[LDA] RbPF6 (space group R-3, #148): one-third of the trace of the high-frequency dielectric tensor = 1.953, directionally averaged long-wavelength refractive index = 1.397, refractive index difference ne − no = 0.013
[PBE] Li16Sb2N8O (space group R-3, #148), at 6 GPa: ΔV/V = -6.466 %
[PBEsol] Cr2MoO9 (space group P-3m1, #164): volume = 12.1 Å³/atom
[PBE0@PBE] RbAgO (space group I4/mmm, #139): calculated lowest direct band-gap energy E_dir = 3.717 eV
[PBEsol] HfZrCN (space group P3m1, #156), -1.2% uniaxial strain along [1-100]: volume = 12.0 Å³/atom
[LAK] NbSi2C3 (space group I-4m2, #119): N(E) within ~0.2 eV of EF = 0.458 states/eV per atom
[PBEsol] PtNiSi2 (space group Pmn21, #31), -1.5% uniaxial strain along [010]: calculated band-gap energy = 0.00 eV
[PBE] Sn4Se3STe4, sheet, +2% biaxial strain in its plane: mean nearest-neighbour distance = 2.813 angstrom, thickness between the outermost atoms = 3.359 angstrom, shortest Sn–neighbor distance in the first coordination shell = 2.691 angstrom, longest Sn–X distance (X = first-shell neighbor) = 2.960 angstrom
[PBE] luzonite-type In3GaAs4 (space group P-43m, #215): volume = 28.4 Å³/atom
[HSE06] PbGe2SiO8 (space group Pmmm, #47): calculated band-gap energy = 1.73 eV
[MACE-MPA-0 (machine-learned potential)] InAu2PbSn2 (space group R3m): c44 = 17.06 GPa
[SevenNet-0 (machine-learned potential)] Ba2CaTi3O9 (space group P4/mmm), +1.5% biaxial strain in the (001) plane: E(ε) − E(0) = 5.538 meV/atom, average in-plane stress (tensile positive) = 4.544 GPa
[r2SCAN+D3(BJ)] InAg3O2 (space group Cmme, #67), at 8 GPa: N(E) within ~0.4 eV of EF = 0.167 states/eV per atom
[SevenNet-l3i5+D3(BJ) (machine-learned potential)] AlYSc2O6 (space group R32, #155) (remark: without LO-TO splitting): ω_max(Γ) = 697 cm^-1
[r2SCAN] RePtSb (space group F-43m, #216), on the lattice of MnPtSb: N(E) within ~0.2 eV of EF = 0.593 states/eV per atom, Fermi velocity averaged over the Fermi surface = 4.123 10⁵ m/s, spin polarization P close to the Fermi level = -33.28 %, highest spin moment of any atom = 3.131 μ_B
[r2SCAN] Li3LaPBi (space group P3m1, #156): ΔHf = -0.97 eV/atom